Calculated properties

ferroelectric orthorhombic HfO2, La_Hf–Zr_Hf by r2SCAN (remark: the host may rearrange around La_Hf–Zr_Hf(+2); the host may rearrange around La_Hf(+2)) => binding energy (positive if they attract) (La_Hf(+2) + Zr_Hf(0) → La_Hf–Zr_Hf(+2)) -0.04 eV